DFT results

Formula	Space group	System	Functional	Remark	Result
adsorbate-free Ag(111)	-	reaction H2O → OH* + H* (dissociative adsorption), 1.15 nm² surface cell	RPBE//r2SCAN+rVV10	r2SCAN+rVV10 missed its lab check on barriers	activation barrier relative to the adsorbed state 1.94 eV; relative energy of the transition state (zero = separated reactants) 2.00 eV; reverse barrier height Eb,rev 0.35 eV; overall activation energy, largest rise from any state to a later one 2.00 eV
titanium mononitride	Fm3̄m	vacancy-mediated migration of Ca, at a Ti lattice site with a paired Ti vacancy, rich limits bounded by the pure elements or by spontaneously forming vacancies, no competing compounds included	r²SCAN	this method missed its lab check; diffusion in real samples may be far faster	diffusion activation energy at the equilibrium vacancy concentration under Ti-rich conditions 5.89 eV; diffusion activation energy at the equilibrium vacancy concentration under N-rich conditions 3.68 eV
α-cristobalite SiO2(101) with 4.9 single silanols per nm²	-	reaction O-Ru(C5H5)* + H2O → O-Ru(OH)* + CpH (co-reactant's ligand exchange; following O-H* + RuCp2 → O-Ru(C5H5)* + CpH; the grafted Ru is bonded to one O and one OH of the surface), 1.63 nm² cell	RPBE//r2SCAN+rVV10	r2SCAN+rVV10 missed its lab check on barriers; a lower path may exist; a spin crossing wasn't calculated; the product has a lower form	reverse activation barrier with an intermediate as starting state 0.62 eV
[Co(H₂O)₆]²⁺ + C₁₀H₈N₂ = [Co(C₁₀H₈N₂)(H₂O)₄]²⁺ + 2 H₂O (aqueous)	-	ligand, in any protonation state: 2,2′-bipyridine	ωB97M-V/SMD//B3LYP-D4 with no outer waters	this method missed its lab check; the method's mean absolute error on like measurements is 9.3 log units	lg K for complex formation at 25 °C 9.9; standard reaction free energy ΔG° at 25 °C -56.2 kJ/mol
(2×1)-reconstructed Ge(100) surface with each dimer atom capped by one H	-	C atom (in C2H5Zn; bonded to 3 H and C) of the adsorbed product of the step Ge-H* + ZnEt2 → Ge-ZnEt* + C2H6, θ = 0.78 nm⁻²	r2SCAN+rVV10	the product may have lower forms	C–H bond length 1.09 Å; d_C-C 1.53 Å; height along the surface normal, measured from the adsorbate-free slab's topmost heavy atom 3.3 Å
fluorinated m-HfO₂(1̄11) slab with 18.3 F atoms per nm² of surface	-	surface Hf atom (bonded to 3 O and 5 F, and to N of the adsorbate; 1.6 Å below the adsorbate-free surface's top heavy atom) beside intact adsorbed Zr(NMe2)4, θ = 0.76 nm⁻²	r2SCAN ΔSCF on r2SCAN+rVV10 geometries	its lab check passed, but had no case like this; the surface is metastable, as it has a lower form; a bond of the surface opens; less sure, as electrons probably drifted into a level that the hole pulls down; less sure for a transition metal in a compound	Hf 4f7/2 chemical shift referenced to the substrate's own Hf 4f7/2 line 1.15 eV; Hf 4f7/2 final-state shift vs. the substrate line -0.05 eV
CH₂OH adsorbed on (321)-oriented Mo precovered with ethylbenzene at 1.2 × 10¹⁴ molecules/cm²	-	1.67 nm² cell, PhEt: ethylbenzene	rev-vdW-DF2	this method missed its lab check on clean surfaces; the clean surface's cell may differ in width	adsorption energy relative to that on the clean surface (positive = destabilized) 0.07 eV
the reaction Al(CH2CHCH2)Cl* → AlCl* + CH2CHCH2* on Al-terminated Ni2Al3(10-11)	-	-	harmonic transition-state theory on rev-vdW-DF2	this method missed its lab check on barriers	decadic logarithm of the forward rate coefficient in s⁻¹ at 200 °C 5.5; decadic logarithm of the forward rate coefficient in s⁻¹ at 300 °C 7.0; decadic logarithm of the forward rate coefficient in s⁻¹ at 400 °C 8.0; log₁₀(k_−1/s⁻¹), reverse step, per site with θ = 1 for each reacting adsorbate, T = 300 °C 3.5
Co(CH₂CHCH₂)(CO)₃* → Co(CH₂CHCH)(CO)₃* + H* on Cl-precovered, Si-terminated CoSi₂(111) (8.1 Cl/nm²)	-	surface cell area 1.49 nm²	RPBE//rev-vdW-DF2	the barrier may be too high, as the path starts above the reactants' lowest state; the layer rearranges into a higher form than its reference, and a lower one may exist	apparent activation energy relative to the gas-phase reactant 3.41 eV
wurtzite ZnO	P63mc	Ru on Zn's site, net spin 5 μB at charge +1 and 4 μB at charge 0	HISS + one-dimensional multiphonon theory with HSE06 coupling	other routes probably dominate; depends on where the coupling is taken; such values missed their lab check badly, and real capture can be far faster	direct NMP electron capture cross section, 300 K, charge state +1 9.5e-16 cm²
reaction 1/3 AlH3(N(CH3)3)(g) + 1/4 [CuCl]4(g) → Cu(s) + 1/3 AlCl3(g) + 1/3 N(CH3)3(g) + 1/2 H2(g)	-	-	r2SCAN+rVV10//rev-vdW-DF2	this method missed its lab check, putting depositions too far uphill	ZPE-uncorrected reaction energy (electronic energies only) -1.26 eV; Gibbs free energy change at 200 °C for gaseous reactants and products each at 1 bar -1.56 eV; Gibbs free energy change at 300 °C for gaseous reactants and products each at 1 bar -1.62 eV; Gibbs free energy change at 400 °C for gaseous reactants and products each at 1 bar -1.68 eV
the gas-phase ligand exchange SiH2I2 + BCl3 → SiHClI2 + BHCl2	-	-	transition-state theory with Eckart tunneling on PBE0-D3(BJ)//ωB97X-D3(BJ)	not checked against measurements	log10 of the bimolecular rate constant in cm³/(molecule·s) at 100 °C (high-pressure limit) -25.9; log10 of the bimolecular rate constant in cm³/(molecule·s) at 200 °C (high-pressure limit) -23.6; log10 of the bimolecular rate constant in cm³/(molecule·s) at 300 °C (high-pressure limit) -22.1; log10 of the bimolecular rate constant in cm³/(molecule·s) at 400 °C (high-pressure limit) -21.0
cubic perovskite STO	-	Re on the Sr site (Re_{Sr}), at the chemical-potential limit giving the lowest formation energy, Δμ(Re) = 0 eV, Δμ(Sr) = -4.79 eV (elemental references)	r2SCAN with HSE06 band edges	not checked against measurements	defect formation energy at the valence band maximum (q = +4) -7.24 eV; defect formation energy at the valence band maximum (q = +3) -4.94 eV; defect formation energy at the valence band maximum (q = +2) -2.46 eV; defect formation energy at the valence band maximum (q = +1) 0.41 eV; defect formation energy at mid-gap -0.58 eV
non-polar orthorhombic (Pbcn) HfO2 with Sc on 3.12% of the cation sites and V on 3.12% of the cation sites	-	stress-free, one quasi-random Hf30ScVO64 cell	r²SCAN	not checked against measurements	relative energy (polar Pca2_1 phase = 0) 6.6 meV per formula unit
SiO₂ on polar 4H-SiC surfaces	-	added P atom (bonded to 3 Si at 2.17 to 2.19 Å; 0.3 Å into the 4H-SiC from the interface at the C face (000-1) of 4H-SiC) at a C dangling bond (backed by three Si) with P in place of the C (charge 0; 0.3 Å into the 4H-SiC from the interface at the C face (000-1) of 4H-SiC) in a stack	HSE	one small model of the interface	IAO atomic charge of phosphorus in the electronic ground state -0.31 e
oxygen-deficient ferroelectric o-phase ZrO₂ (Pca2_1), uncompensated, O-site vacancy fraction 1.56%	-	(001) film at +2% biaxial strain, Zr32O63 cell, lowest unconstrained path found for polarization reversal in 32 formula units	r2SCAN+rVV10	not checked against measurements; the path passes a structure below both polar states; a path that begins at a vacancy wasn't tried	ΔEsw (switching barrier) 20.9 meV per formula unit
interstitial Ni in amorphous MgSiO₃	-	in the +3 charge state, mean over the most stable site of each cell	r²SCAN	this method missed its lab check; a learned potential made the glass; charge or spin leaves the guest in some cells	nearest-neighbour distance from Ni 1.88 Å
hydroxylated α-Al₂O₃(0001) slab carrying 15.3 bridging OH groups per square nanometer of surface	-	C atom (in C8H8O2Ru; bonded to H, 2 C and Ru; C-C 1.41 to 1.45 Å, C-Ru 2.19 Å; one of 2 alike) of the adsorbed product of the step Ru(chd)(CO)3 → Ru(chd)(CO)2* + CO (chd = 1,3-cyclohexadiene), θ = 0.73 nm⁻²	HSE06 ΔSCF on r2SCAN+rVV10 geometries	not checked against measurements; the product may have lower forms	core-level C 1s binding-energy shift (relative to C bonded to H, 2 C and Ru in gaseous Ru(chd)(CO)3, C-C 1.43 to 1.51 Å, C-Ru 2.22 Å) -0.82 eV
a-In-Ga-O (cation ratio In:Ga = 1:2)	-	O atom (bonded to 1 In and 2 Ga; 1.64 Å from the defect) at interstitial H (charge +1; as a hydroxyl; nearest metals Ga at 2.2 Å, Ga at 2.4 Å, Ga at 2.5 Å, In at 2.9 Å and Ga at 3.3 Å)	LAK on r2SCAN geometries	such values missed their lab check; a learned potential made the glass; the sign means little, as η is near 1	electric quadrupole coupling constant C_Q of the O-17 nucleus 3.32 MHz
BHF₂* dissociation to BF₂* + H* at the (111) surface of platinum	-	-	rev-vdW-DF2	not checked against measurements	energy of reaction with all species adsorbed separately -1.26 eV
clean (110) surface of tungsten	-	intact adsorbed AlMe2(OiPr), θ = 0.88 nm⁻²	r2SCAN on r2SCAN+rVV10 geometries	at best metastable, as a reacted form is lower	work function of the adsorbate-covered surface 4.07 eV
O vacancy near the interface of an amorphous HfO₂ layer on a WS₂ monolayer	-	distance to interface 2 = 6.1 Å, in a-HfO₂, Hf coordination number 3	HSE06+D3(BJ)	one site in one model; one charge is only metastable; this method missed its lab check	(+1/0) charge transition level above the VBM of monolayer WS₂ 2.63 eV; depth of the (+1/0) trap level below the conduction band edge of monolayer WS₂ -0.56 eV; +1/0 trap level above the valence band edge of amorphous HfO₂ 3.93 eV; energy from the +1/0 transition level up to the amorphous HfO₂ CBM 1.62 eV
wurtzite aluminum nitride	P6₃mc	pair made of C on the N site and an Al vacancy defect (C_{N}–Vac_{Al}), overall spin moment 0 μB when the defect charge is 0, 1 μB when it is -1, metastable arrangement when it is -1	HSE	it has rearranged away from the named sites; one charge is never the lowest (negative U); the same atoms are lower as another defect; such barriers missed their lab check, and real ones can be far lower	classical electron capture barrier at charge 0 from the configuration coordinate diagram 0.13 eV; Marcus-theory energy barrier to electron capture, initial charge 0 0.10 eV
Ni3Si	Pm-3m	L12 structure, in tension along [100], other stresses relaxed	r²SCAN	this method missed its lab check; run without spin, though a magnetic state lies lower at the highest stress; in r2SCAN an instability sets in before the peak	ideal tensile strength σ_ideal at the first Cauchy stress maximum 43.6 GPa; normalised ideal strength σid/E 0.186